Simulation summary

PbGe2 [Imm2]; r2SCAN (remark: without LO-TO splitting); top optical phonon: 249 cm-1
Mg3TlN [#221]; r2SCAN; Poisson's ratio (Hill average): 0.242; longitudinal speed of sound in a polycrystal: 4.945 km/s; transverse speed of sound in a polycrystal: 2.887 km/s; elastic Debye temperature: 374.5 K
FeNiCo2Ge8 [#71]; PBEsol; energy of formation: -0.1 eV/atom
ordered Hf0.75Zr0.25 [#221]; PBEsol; density of states within about 0.2 eV of the Fermi level: 1.472 states/eV per atom; mean Fermi velocity: 4.127 10⁵ m/s; Drude plasma energy (mean over directions): 6.358 eV; resistivity times mean free path, ρλ (mean over directions): 6.077 10⁻¹⁶ Ω m²